DFT results

Compound & Space group & Case & Functional & Calculated band gap Eg [eV] \\
\hline
Pd8NbTi & P4/m & at 2 GPa & hybrid DFT (HSE06) & 0.00 \\
Mg3TeSe2 & Immm & -1% biaxial strain in the (010) plane & RS-DDH & 1.57 \\
SnRuLa & P4/nmm & - & optB88-vdW & 0.00 \\
Ag3Au4Pd & I4/mmm & +1.2% biaxial strain in the (001) plane & v2-sregTM & 0.00 \\